r2SCAN+D3(BJ) run on (10-10)-oriented Sc₃CuZn₃Si₂ surface (P-62m), t_film = 22.1 Å finished: surface energy = 2.05 J/m²
DFT-PBEsol run on (001)-oriented CrNi₂ surface (I4/mmm), t_film = 16.0 Å finished: surface energy = 2.58 J/m²
HISS run on (010)-oriented Sc₃As₂ surface (Pnma), t_film = 5.8 Å (remark: doubtful: it includes the strain energy of another functional's geometry) finished: surface energy = 1.55 J/m²
MACE-MPA-0 (machine-learned potential) run on (100)-oriented Sc₅SnTe₅ surface (C2/m), t_film = 12.2 Å finished: surface energy = 0.87 J/m²
DFT (r2SCAN) run on (010)-oriented La₃PtCu surface (C2/m), t_film = 8.1 Å finished: surface energy = 1.01 J/m²
DFT (r2SCAN) run on (010)-oriented Cu₆Zn₅Al surface (Cmmm), t_film = 6.3 Å finished: surface energy = 1.38 J/m²
HSE12s run on (010)-oriented Sr₂CaAu surface (Pnma), t_film = 5.2 Å (remark: doubtful: it includes the strain energy of another functional's geometry) finished: surface energy = 0.41 J/m²
DFT (LDA) run on (001)-oriented Rb₄OBr₂ surface (I4/mmm), t_film = 8.5 Å finished: surface energy = 0.14 J/m²
r2SCAN+rVV10 run on (010)-oriented LaCoC surface (P2₁/c), t_film = 12.5 Å finished: surface energy = 1.65 J/m²
DFT (LDA) run on (100)-oriented CaPbO₃ surface (Pnma), t_film = 11.8 Å (remark: doubtful: it includes the strain energy of another functional's geometry) finished: surface energy = 1.28 J/m²
DFT (LDA) run on (110)-oriented CsTiSeS₂ surface (P-1), t_film = 13.7 Å (remark: doubtful: it includes the strain energy of another functional's geometry) finished: surface energy = 0.72 J/m²
PET-MAD-S 1.6 (machine-learned potential) run on (100)-oriented BeZnSn₂As₄ surface (I-42m), t_film = 11.5 Å finished: surface energy = 0.96 J/m²
hybrid DFT (HSE06) run on TaMo (P4mm), (110) surface, 9.0 Å film (remark: doubtful: it includes the strain energy of another functional's geometry) finished: surface energy = 3.00 J/m²
DFT (r2SCAN) run on (100)-oriented LuAlSi surface (Cmcm), t_film = 7.9 Å finished: surface energy = 1.44 J/m²
HSEsol run on (001)-oriented ZrVSe₄ surface (P2₁), t_film = 13.1 Å (remark: doubtful: it includes the strain energy of another functional's geometry) finished: surface energy = 1.02 J/m²
HSE12s run on (110)-oriented GaAsO₄ surface (C222₁), t_film = 5.0 Å (remark: doubtful: it includes the strain energy of another functional's geometry) finished: surface energy = 0.56 J/m²
hybrid DFT (HSE06) run on (100)-oriented WCrB surface (Immm), t_film = 7.6 Å (remark: doubtful: it includes the strain energy of another functional's geometry) finished: surface energy = 4.33 J/m²
hybrid DFT (HSE06) run on (010)-oriented Mg₂ZnTe₃ surface (Cc), t_film = 13.4 Å finished: surface energy = 0.30 J/m²
hybrid DFT (HSE06) run on (110)-oriented CoAgCu₄ surface (P4mm), t_film = 3.7 Å (remark: doubtful: it includes the strain energy of another functional's geometry) finished: surface energy = 1.28 J/m²
DFT (LDA) run on (11-20)-oriented AgTlO₂ surface (R-3m), t_film = 6.9 Å finished: surface energy = 0.72 J/m²
hybrid DFT (HSE06) run on RhAl6Ge2 (P-62m), (10-10) surface, 17.5 Å film (remark: doubtful: it includes the strain energy of another functional's geometry) finished: surface energy = 0.80 J/m²
r2SCAN+SOC run on CuGe2As3 (Imm2), (010) surface, 17.7 Å film finished: surface energy = 0.75 J/m²
DFT-PBEsol run on Ru2CoCuAl2 (P4/mmm), (101) surface, 8.3 Å film finished: surface energy = 2.64 J/m²
DFT-PBEsol run on (10-10)-oriented Zr₂VFe₃ surface (P6₃/mmc), t_film = 4.3 Å (remark: doubtful) finished: surface energy = 2.58 J/m²